{"formula": "LuAsO4", "sg": "I4_1/amd, No. 141", "xc": "HSE06 hybrid DFT", "energy of formation [eV/atom]": -2.5}